VFeNi14 in P4/mmm, tetragonal / r2SCAN meta-GGA / site moments (V) -0.56 μB / site moments (Fe) 3.23 μB
Tl2BeF4 in Pnma, orthorhombic / r²SCAN shifted to the HSE06 gap / refractive index at 589 nm (along a) 1.82 / refractive index at 589 nm (along b) 1.83 / refractive index at 589 nm (along c) 1.82
RbAgNpCl6 in P-31c, trigonal / r²SCAN+rVV10 / energy of formation -1.9 eV per atom
Ca2Rh3Sn5 in Cmc21, orthorhombic / r2SCAN meta-GGA / states at the Fermi level per eV per atom of its element (Ca 3d) 0.37 / states at the Fermi level per eV per atom of its element (Rh 4d) 0.57 / states at the Fermi level per eV per atom of its element (Sn 5s) 0.071 / states at the Fermi level per eV per atom of its element (Sn 5p) 0.44
Zr2W2C3 in C2/m, monoclinic / r2SCAN meta-GGA / interband ε2 (3 eV) 16 / interband ε2 (5 eV) 10
AgAu5Zn in P4/mmm / r2SCAN meta-GGA / resistivity times mean free path along worst axis 12.3 ×10⁻¹⁶ Ω m²
RbNaMnCl4 in P21/m, monoclinic / r²SCAN+U+rVV10 / mean Bader basin volume (Rb) 28.4 Å³ / mean Bader basin volume (Na) 10.0 Å³ / mean Bader basin volume (Mn) 13.3 Å³ / mean Bader basin volume (Cl) 35.2 Å³
Sr2Pd4PtSn3 in P-4m2, tetragonal / r2SCAN meta-GGA / permittivity at 633 nm (ε1) -7.7 / permittivity at 633 nm (ε2) 12